Computed values

bare Si(001)-2×1 in a supercell containing four dimers, reaction SiH2Cl2(g) → SiH2Cl* + Cl* (dissociative adsorption; the two halves go to facing atoms of two dimer rows) at whichever two nearby dimer atoms give the lowest path (bare Si and bare Si), surface cell area 1.18 nm²; r²SCAN+rVV10 (remark: a state with two lone dangling bonds may have a lower, spin-polarized form; its electronic state is in doubt); zero-point vibrational energy (ZPVE) correction to the reaction energy of the product relative to the separated reactants: 0.03 eV
Si(001)-(2×1) with no spectator adsorbates around the reaction site, reaction Br* + H* → HBr(g) (recombinative desorption) at the two atoms of one dimer (Si-Br and Ge-H), surface cell area 2.36 nm²; r²SCAN+rVV10; zero-point energy correction to the reaction energy to the separated products: -0.08 eV